Calculated properties

PBE gives K<sub>2</sub>BiNbO<sub>6</sub> in Fm-3m (on the lattice of K2TaNbO6) a mean nearest-neighbour (NN) spacing of 2.146 Å and an average distance from the Bi site to its 6 nearest neighbors of 2.070 Å.

PET-OMat-S (machine-learned potential) predicts that TiW in R-3m has a cell volume per atom of 17 Å³/atom.

r2SCAN gives ZrTi<sub>3</sub>Si<sub>3</sub>Ge in Pm (+2.4% biaxial strain in the (001) plane) a cell parameter a of 5.246 Å, a b-axis length of 3.744 Å, a lattice parameter c of 7.127 Å, a calculated density of 4.998 g cm⁻³, a mean nearest-neighbour (NN) spacing of 2.558 Å and a shortest bond length from Ti to its first coordination sphere of 2.585 Å.

MACE-MPA-0 (machine-learned potential) gives WTi<sub>3</sub>O<sub>8</sub> in C2/m a cell volume per atom of 11 Å³/atom.

PBE+U predicts that Sr<sub>2</sub>GdMn<sub>3</sub>O<sub>7</sub> in Pmmm has a cell parameter a of 3.850 Å, a b-axis length of 4.044 Å and a lattice parameter c of 11.71 Å.

vdW-DF-cx predicts that Os in P6<sub>3</sub>/mmc has an average DOS within approximately ±0.2 eV of the Fermi level of 0.597 states/eV per atom and a ⟨v<sub>F</sub>⟩ of 7.979 10⁵ m/s.

PET-OMat-S (machine-learned potential) gives CdAc<sub>4</sub>HgGe<sub>2</sub> in R-3m a cell volume per atom of 32 Å³/atom.

PBE gives Cr3Si-type Nb<sub>3</sub>Rh an average DOS within approximately ±0.2 eV of the Fermi level of 0.778 states/eV per atom.

PET-OMat-S (machine-learned potential) gives Ti3VSi4 in Pm a cell volume per atom of 14 Å³/atom.

LDA predicts that an ultrathin sheet of PbGeCTe (+1% biaxial strain in its plane) has an average DOS within approximately ±0.2 eV of the Fermi level of 0.214 states/eV per atom, an E(ε) − E(0) of 3.608 meV per atom and a mean in-plane stress (σ<sub>xx</sub> + σ<sub>yy</sub>)/2 (negative in compression) of 2.505 N/m.

r2SCAN predicts that Hf<sub>2</sub>ZrTiO<sub>8</sub> in P-4m2 has a theoretical direct band gap of 2.666 eV.

PBEsol predicts that hexagonal FeGe in P6/mmm (+1.2% shear strain between [0001] and [1-100]) has a magnetic moment of 0.6 μB per atom. In experiments on unstrained FeGe (B20, P213), the saturation moment per atom is 0.5 μB (bulk, field-saturated helimagnet).

MACE-MPA-0 (machine-learned potential) gives Mn5Fe3 in I4/mmm an enthalpy of formation of 0.0 eV per atom.

PET-OMat-S (machine-learned potential) gives CdZn<sub>5</sub>S<sub>6</sub> in Cm (+1.6% biaxial strain in the (100) plane) a cell volume per atom of 22 Å³/atom.

GLLB-SC predicts that Zn<sub>3</sub>S<sub>2</sub>Se in P3m1 (-1.2% biaxial strain in the (11-20) plane) has an electron effective mass m* of 0.17 mₑ.

PBE gives rhombohedral Sb (at 3 GPa) (remark: doubtful: the k-mesh, or the interpolation on it, may be too coarse) an average DOS within approximately ±0.2 eV of the Fermi level of 0.079 states/eV per atom, a Drude plasma energy ħω_p averaged over directions of 2.599 eV, an ab-plane unscreened plasma frequency of 2.859 eV, a ħω_p,c of 1.978 eV, a direction-averaged ρλ of 66.69 10⁻¹⁶ Ω m² and a product of resistivity and electron mean free path in the ab plane of 57.45 10⁻¹⁶ Ω m².

PET-OMat-S (machine-learned potential) predicts that NbW<sub>2</sub>Ta in P2/m (-1.6% biaxial strain in the (001) plane) has a cell volume per atom of 17 Å³/atom.

PET-OMat-S (machine-learned potential) predicts that AgAlTe<sub>2</sub> in P-3m1 (+3% biaxial strain in the (0001) plane, other dimensions held) has a lowest zone-centre optic mode frequency (negative when imaginary) of 30.22 cm⁻¹.

revPBE gives HfSiO<sub>4</sub> in Cmmm (+1.5% uniaxial strain along [001]) an E(ε) − E(0) of 2.388 meV per atom and a uniaxial stress (tension positive) of 4.808 GPa.

LDA predicts that Ga<sub>3</sub>AlP<sub>4</sub> in P-4m2 has a B<sub>0</sub> of 90 GPa.

PBEsol predicts that L12 Fe<sub>3</sub>Ni (+0.5% uniaxial strain along [001]) has a magnetic moment of 1.5 μB per atom.

PBE predicts that Al<sub>3</sub>PAs<sub>2</sub> in P3m1 has a cell volume per atom of 23 Å³/atom.

PBEsol predicts that Ta<sub>2</sub>MoN<sub>3</sub> in P-6 has a theoretical electronic band gap of 0.0 eV.

AM05 predicts that ZnSiN<sub>2</sub> in R3m has a cell volume per atom of 10 Å³/atom.